First-principles data

When Ga<sub>6</sub>AlInO<sub>12</sub> [P1] is calculated with DFT-PBEsol (remark: doubtful: the cell and its end members may not have kept one structure), the mixing enthalpy with respect to Cm Ga<sub>3</sub>AlO<sub>6</sub> and Cm Ga<sub>3</sub>InO<sub>6</sub> is -5.274 meV atom⁻¹.
When Fe<sub>2</sub>Ru(100) surface [Fmmm, #69] (7.2 Å thick layer) is calculated with DFT-PBE, the mean nearest-neighbour (NN) spacing is 2.422 Å, the slab thickness d between the centres of the outermost atoms is 5.525 Å and the minimum interatomic distance is 2.379 Å.
When NiCu<sub>3</sub> [Pm-3m, #221] is calculated with AM05, the DOS near E<sub>F</sub> (about ±0.2 eV) is 0.525 states/eV per atom.
When Al<sub>2</sub>GaInS<sub>6</sub> [R3, #146] is calculated with DFT-PBEsol, the harmonic mean of the directional hole effective masses is 0.632 m₀, the G<sub>Hill</sub> is 42.27 GPa, the Hill Young's modulus E<sub>H</sub> is 110.2 GPa, the highest Gamma-point phonon wavenumber of the calculated cell is 378.9 cm⁻¹, the mixing enthalpy with respect to R3c GaAlS<sub>3</sub> and R3c InAlS<sub>3</sub> is 4.343 meV atom⁻¹ and the Voigt-Reuss-Hill Poisson ratio ν<sub>VRH</sub> is 0.304.
We ran DFT (LDA) on ordered AlAs<sub>0.75</sub>P<sub>0.25</sub> [P-43m, #215] (remark: doubtful) and found that its direction-averaged optical dielectric constant is 9.353 and its mean long-wavelength refractive index is 3.058.
We ran PET-MAD-S 1.6 (machine-learned potential) on ordered Hf<sub>0.6</sub>Ti<sub>0.4</sub>N [C2/m, #12] and found that its bulk modulus is 229 GPa.
When NiCoSi<sub>4</sub>(11-20) surface [R-3m, #166] (5.7 Å thick layer) is calculated with DFT-PBEsol, the γ<sub>surf</sub> is 1.85 J m⁻².
When VTa<sub>2</sub>N<sub>3</sub> [P-6, #174] (ε<sub>biaxial</sub> = -2.25%, strain plane (0001)) is calculated with SCAN (remark: doubtful), the DOS near E<sub>F</sub> (about ±0.4 eV) is 0.186 states/eV per atom.
We ran SCAN on the (001) surface of rock-salt MgSe [Fm-3m] (8.2 Å film) and found that its ionization potential (IP) is 5.62 eV.
We ran TPSS on B incorporated on the C sublattice in AlZr<sub>2</sub>C MAX phase [P6<sub>3</sub>/mmc, #194] (1 out of 8) (remark: doubtful: it includes the strain energy of another functional's geometry) and found that its substitution energy is 1.48 eV.
We ran DFT (r2SCAN) on I incorporated on the Se sublattice in ordered SnS<sub>1.5</sub>Se<sub>0.5</sub> [Imm2, #44] (1 out of 4) (remark: doubtful: it includes the strain energy of another functional's geometry) and found that its substitution energy is 0.44 eV.
When Bi incorporated on the Se sublattice (site 3 of 4) in ordered W<sub>0.75</sub>Mo<sub>0.25</sub>Se<sub>2</sub> [Pmm2, #25] (1 out of 16) is calculated with DFT-PBE (remark: doubtful: the moment doesn't fit the electron count, so bands are partly filled on this k-mesh), the total magnetic moment per cell is 0.714 μ_B and the largest local spin magnetic moment μ<sub>spin</sub> is 0.198 μ_B.
When ZnMgSSe(11-20) surface [P3m1, #156] (6.0 Å thick layer) is calculated with DFT-PBEsol, the mean nearest-neighbour (NN) spacing is 2.353 Å, the slab thickness d between the centres of the outermost atoms is 4.505 Å and the minimum interatomic distance is 2.257 Å.
When a two-dimensional crystal of MoWNb<sub>2</sub>S<sub>8</sub> [Cm, #8] (1 monolayer) is calculated with SevenNet-l3i5 (machine-learned potential) (remark: doubtful: it includes the strain energy of another functional's geometry), the formation energy from the elements is -0.93 eV per atom.
We ran DFT-PBEsol on Zn substituting for Al in GaAl3N4 [P-43m] (1 in 12) and found that its substitution energy is 4.41 eV.
When Li<sub>4</sub>GeSiS<sub>6</sub> [Cm, #8] is calculated with HSEsol, the calculated E<sub>gap</sub> is 3.32 eV.
When a neutral Mo antisite on the Te site (site 4 of 4) in ordered W<sub>0.25</sub>Mo<sub>0.75</sub>Te<sub>2</sub> [P-6m2, #187] (36-atom simulation cell, with respect to the elemental phases) is calculated with rVV10, the ΔE<sub>f</sub> is 3.85 eV.
When the (110) surface of Ni2ZnGa [P4/mmm] (6.1 Å film) is calculated with DFT-PBEsol, the mean nearest-neighbour (NN) spacing is 2.419 Å, the slab thickness d between the centres of the outermost atoms is 4.441 Å and the minimum interatomic distance is 2.351 Å.
When Si3GeSn2 [P3m1] is calculated with PET-OMAD-S (machine-learned potential), the formation energy from the elements is 0.16 eV per atom.
When ordered HfSe<sub>0.75</sub>Te<sub>1.25</sub> [P3m1, #156] is calculated with DFT (LDA), the DOS near E<sub>F</sub> (about ±0.4 eV) is 0.243 states/eV per atom.
We ran SevenNet-l3i5 (machine-learned potential) on Al<sub>6</sub>Ca<sub>2</sub>Sr<sub>2</sub>O<sub>13</sub> [Fmm2, #42] and found that its bulk modulus is 86 GPa.
When the neutral Cs vacancy in AuCsSe [Cmcm, #63] (24-atom simulation cell, with respect to the elemental phases) is calculated with TPSS (remark: doubtful: it includes the strain energy of another functional's geometry), the ΔE<sub>f</sub> is 2.56 eV.
When the neutral Sc vacancy in rock-salt ScAs [Fm-3m, #225] (arsenic-rich, 32 atoms/cell) is calculated with DFT (r2SCAN) (remark: doubtful: it includes the strain energy of another functional's geometry), the ΔE<sub>f</sub> is 2.52 eV.
When the (010) surface of Sn2CdSeTe2 [P21/m] (6.6 Å film) is calculated with MACE-MPA-0 (machine-learned potential), the γ<sub>surf</sub> is 0.29 J m⁻².